At the hybrid DFT (HSE06) level, the (001) surface of RuPt2 (I4/mmm) (17.5 Å film) shows a theoretical band gap of 0.00 eV.

At the DFT (PBEsol) level, monoclinic AsK$_4$P$_3$Si$_2$ (No. 8) shows a theoretical band gap of 1.09 eV.

According to DFT (r2SCAN), a (100) slab of PdSc$_2$Si$_2$ (approximately 13 Å thick, indexed in the ordered unit cell, with Zr on the outermost Sc sites) has a theoretical band gap of 0.00 eV.

At the hybrid DFT (HSE06) level, a (100) slab of AlCaCu (approximately 14 Å thick, indexed in the ordered unit cell, with Pt on the outermost Cu sites) shows a theoretical band gap of 0.00 eV.

At the SCAN level, PbInGaO4 (Imma) shows a theoretical band gap of 1.94 eV.

According to HISS+SOC, orthorhombic HfO$_8$SiTi$_2$ (No. 35) has a theoretical band gap of 4.19 eV.

At the DFT-LDA level, the (11-20) surface of RuAgCu2 (P3m1) (8.0 Å film) shows a theoretical band gap of 0.00 eV.

At the PBEsol+D3 level, the (010) facet of monoclinic As$_4$Ga$_2$In$_3$Sb (No. 8) (8.5 Å thick film) shows a theoretical band gap of 0.96 eV.